Simulation summary

reaction (CH3)2NNH2* → N(CH3)2* + NH2* on Ru(0001) precovered with 2.9 tmm per nm², 1.02 nm² cell, tmm: trimethylenemethane by harmonic transition-state theory on RPBE//rev-vdW-DF2 (remark: may be too fast, as any rise to the separated fragments isn't counted; the reactant is unbound in this method, so this means little) -> log10 of the forward rate constant in s⁻¹ (200 °C) 4.4, log10 of the forward rate constant in s⁻¹ (300 °C) 5.8, log10 of the forward rate constant in s⁻¹ (400 °C) 6.8
the gas-phase insertion MoI4 + SiCl2 → Mo(SiCl2I)I3 by ωB97M-V//ωB97X-D3(BJ) (remark: this method missed its lab check on transition metals' reaction enthalpies; the bond is only partly broken in the product) -> reaction enthalpy at 298 K -112.3 kJ/mol, Gibbs energy of reaction at 100 °C and 1 bar -50.8 kJ/mol, Gibbs energy of reaction at 200 °C and 1 bar -33.4 kJ/mol, Gibbs energy of reaction at 300 °C and 1 bar -16.1 kJ/mol, Gibbs energy of reaction at 400 °C and 1 bar 1.1 kJ/mol
amorphous In-Zn mixed oxide with a molar In-to-Zn ratio of 1:3, In atom (bonded to 5 O; to 6 O without the defect; 3.78 Å from the defect) at interstitial H (charge +1; as a hydroxyl; nearest metals Zn at 2.4 Å, Zn at 2.5 Å, In at 2.6 Å, In at 2.9 Å and Zn at 2.9 Å) by DFT-r2SCAN (remark: not checked against measurements; a learned potential made the glass; includes a lasting rearrangement of the glass; without the cell's charged background, about 0.2 eV higher per unit of positive charge; with the core hole its sign may differ) -> initial-state In 1s binding-energy shift (relative to its element's mean in the defect-free film) -0.15 eV, initial-state In 1s binding-energy shift (relative to the same atom without the defect) -0.12 eV
Si DB backed by three Si atoms near the Si(001)/Al2O3 interface, 0.9 Å into the Si from interface 1, the upper (001) face of Si against Al2O3, total charge -1, reaction: Si-H + H in a bond of the channel → bare Si + H2 by DFT-r2SCAN (remark: one path at one site in one model; the bonds that change differ from those named; the products have a lower arrangement; the same calculation in HSE06 missed its lab check) -> energy of the final state relative to the neutral dangling bond alone, H2 in the gas and an electron at the conduction edge of Si 0.24 eV
amorphous Si3N4 with 4.3 NH2 and 4.3 NH per nm², etch step (*N)2SiF2 + HF(g) + HF(g) → (*N)SiF3 + *NH + HF(g) (HF breaking the Si-N back bond, with a second HF as the proton's relay; once the site has reacted with 1 HF), at the Si that starts bonded to F at 1.59, F at 1.61, N at 1.73 and N at 1.75 Å, whose 1.73 Å bond breaks, 1.16 nm² cell by RPBE//r2SCAN+rVV10 (remark: not checked against measurements; a better way to the gas may need less; its edge-sharing tetrahedra may be unusually reactive; one patch of a glass that a learned potential made; one site of one small amorphous model; the surface is metastable, as it has a lower form) -> desorption energy of the gaseous product 0.46 eV
the gas-phase dissociation TeH(OtBu) → TeH + OtBu by r2SCAN-D4//ωB97X-D3(BJ) (remark: not checked against measurements) -> bond dissociation energy at 0 K 1.92 eV
dissociation of adsorbed CHC(O)O into adsorbed CC(O)O and H on Ir(100) by rev-vdW-DF2 -> C-H distance in the transition state (breaking bond) 1.50 Å, magnitude of the transition state's imaginary frequency (rigid slab) 869 cm-1, net Bader charge on the adsorbate in the transition state -0.74 e, zero-point correction to the forward barrier -0.16 eV
tetragonal strontium titanium oxide, Ru replacing Ti (Ru_Ti), charge +1, spin 3/2, about C1 symmetry, nucleus: O with 1 Ru at 1.91 Å, 1 Ti at 2.06 Å and 2 Sr at 2.68 Å, 1.91 Å from the atom with the most spin by r2SCAN on HSE06 geometries (remark: some of the distortion may be the host's own) -> quadrupole coupling eQVzz/h of ¹⁷O -4.07 MHz, net spin on the atom (in its Voronoi cell) 0.169 electrons
platinum dialuminide (Fm-3m, #225), vacancy-mediated Y diffusion, substitutional on the Al site, paired with V_Al by DFT-r2SCAN (remark: not checked against measurements; may not be converged with the cell's size) -> solute-vacancy binding energy (positive if they attract) 0.71 eV
monoclinic HfO2(-111) fluorinated to 18.3 F atoms/nm², F atom (bonded to C, and to Hf of the surface) of intact adsorbed hexafluorobutadiene, 0.76 nm⁻² coverage by r2SCAN+rVV10 (remark: the surface is metastable, as it has a lower form) -> bond length F-C 1.39 Å, bond length F-Hf (to the surface) 2.71 Å, height above the adsorbate-free surface's top heavy atom 0.4 Å
bare β-Ga2O3(010), etch step SOCl2(g) → Cl (on 2 Ga) + SOCl (on 1 Ga and 1 O) (SOCl2 breaking its S-Cl bond), 1.37 nm² cell by rev-vdW-DF2//r2SCAN+rVV10 (remark: not checked against measurements; the surface is metastable, as it has a lower form) -> activation barrier (from the adsorbed state) 0.01 eV, transition-state energy (relative to the separated reactants) -1.15 eV, reverse barrier 1.51 eV
rhombohedral barium titanium oxide, Ru replacing Ba (Ru_Ba) by DFT-r2SCAN -> Bader charge of the Ru atom (defect charge +4) 2.12 e, Bader charge of the Ru atom (defect charge +2) 1.77 e, Bader charge of the Ru atom (defect charge +1) 1.46 e, Bader charge of the Ru atom (defect charge 0) 1.14 e, Bader charge of the Ru atom (defect charge -1) 0.83 e, Bader charge of the Ru atom (defect charge -2) 0.56 e
amorphous In-Ga-Zn oxide (In:Ga:Zn = 10:1:1), O atom (bonded to 2 In and 1 Zn; 3.41 Å from the defect) at interstitial H (charge -1; as H on metal; nearest metals In at 1.8 Å, In at 2.6 Å, In at 2.9 Å, In at 3.0 Å and In at 3.1 Å) by LAK on r2SCAN geometries (remark: such values missed their lab check; a learned potential made the glass; the structure isn't a minimum in HSE06; usually not the lowest form at this charge) -> quadrupole coupling C_Q of ¹⁷O -2.93 MHz
α-Ga2O3 (R-3c) with Si on 3.12% of the Ga sites (1.3×10²¹ cm⁻³), periodic array of neutral dopants, at the undoped r2SCAN lattice, no spin-orbit coupling by HSE06 on r2SCAN geometries (remark: not checked against measurements) -> Fermi level above the conduction band edge 1.323 eV
clean Si(111)-2×2 with adatoms, reaction Si3H8(g) → SiH(SiH3)2* + H* (dissociative adsorption; SiH(SiH3)2 goes to the Si adatom and H to the Si rest atom) at an adatom and the nearest rest atom (bare Si and bare Si), 1.54 nm² cell by r2SCAN+rVV10 (remark: its k-points omit Γ, so the gap may be too wide) -> highest occupied level of the slab (before the step, relative to vacuum) -5.12 eV, lowest unoccupied level of the slab (before the step, relative to vacuum) -4.34 eV
amorphous In-Ga-Zn oxide (In:Ga:Zn = 1:3:6), O atom (bonded to 2 Ga and 1 Zn; 3.20 Å from the defect) at an O vacancy (charge 0; the missing O was bonded to 4 Zn; nearest metals Zn at 1.6 Å, Zn at 1.8 Å, Zn at 1.8 Å, Zn at 2.9 Å and Zn at 3.1 Å) by LAK on r2SCAN geometries (remark: such values missed their lab check; a learned potential made the glass) -> quadrupole coupling C_Q of ¹⁷O 5.49 MHz
[RuO2(C4H4O6)(H2O)] species in an aqueous medium, trigonal bipyramidal, triplet, ligand bound by 1 alcohol O and 1 carboxyl O, protonated at alcohol O and carboxyl O; ligand, in any protonation state: L-tartrate by ωB97M-V/SMD//B3LYP-D4 with no outer waters -> Wiberg bond order from Ru to the ligand's alcohol O 0.68, Wiberg bond order from Ru to the ligand's carboxyl O 0.45, Wiberg bond order from Ru to oxo 1.49, Wiberg bond order from Ru to water 0.28
substitutional Rh at the Si site 4.9 Å below the Ni/Si-terminated NiSi(111) surface, c > a > b cell setting by r2SCAN+rVV10 on rescaled rev-vdW-DF2 geometries (remark: the same calculation in rev-vdW-DF2 missed its lab check on pure metals) -> substitution energy (Rh taken from solid Rh, Si returned to solid Si) 1.77 eV
alpha-quartz silicon dioxide (P3221, #154), P replacing Si complexed with C replacing O (P_Si–C_O), μ_tot(q = +3) = 0 μB, μ_tot(q = +2) = 1 μB by DFT-HSE06 (remark: one charge is never the lowest (negative U); the pair isn't bound at some charges; an unsure charge correction; other motions may carry the capture; one vibration describes it poorly; such barriers missed their lab check, and real ones can be far lower) -> Marcus capture barrier (electron capture at charge +3) 1.80 eV
Al(CH3)3 adsorbed on Al/Cu-terminated θ-CuAl2 (101) slab by rev-vdW-DF2 (remark: some starts fell apart, so it may be short-lived) -> zero-point energy change on adsorption 0.02 eV, net Bader charge on the adsorbate -0.16 e, work function change on adsorption (one adsorbate per 1.41 nm²) -0.11 eV, highest harmonic wavenumber of the adsorbate 3006 cm-1
amorphous In-Zn oxide (In:Zn = 2:1), Zn atom (bonded to 4 O; 3.62 Å from the defect) at interstitial H (charge +1; as a hydroxyl; nearest metals In at 2.6 Å, In at 2.7 Å, In at 3.0 Å, In at 3.1 Å and In at 3.1 Å) by HSE06 on r2SCAN geometries (remark: such values missed their lab check; a learned potential made the glass; includes a lasting rearrangement of the glass) -> quadrupole coupling C_Q of ⁶⁷Zn 34.8 MHz
4H-silicon carbide (P63mc, #186), Mg replacing Si complexed with Al replacing Si (Mg_Si–Al_Si), 4H polytype, charge -1, spin 1, on the hexagonal site of Si and the quasi-cubic site of Si, about Cs symmetry, nucleus: C with 3 Si at 1.85 to 1.86 Å and 1 Al at 1.99 Å, 3.01 Å from the atom with the most spin by DFT-HSE06 -> isotropic ¹³C hyperfine coupling a 9.33 MHz, axial ¹³C hyperfine coupling b (A∥ = a + 2b) 3.59 MHz, net spin on the atom (in its Voronoi cell) 0.068 electrons, net s spin on the atom (in its PAW sphere) 0.004 electrons, net p spin on the atom (in its PAW sphere) 0.039 electrons
RuTi (Pm-3m), Os on Ti's site by optB86b-vdW on r2SCAN geometries (remark: not checked against measurements; may not be converged with the cell's size) -> solution energy (against bulk Os and bulk Ti) 2.87 eV
gas-phase dissociative electron attachment e⁻ + MoOCl(OiPr) → MoCl(OiPr)⁻ + O by CCSD(T)//ωB97X-D3(BJ) (remark: not checked against measurements; a large triples correction) -> thermochemical threshold energy at 0 K 5.36 eV